First-principles data

| crystal | space group | method | cell volume per atom [Å³ per atom] |
|---|---|---|---|
| Pd₆Ag₅Bi | No. 65 | DFT (r2SCAN) | 16.6 |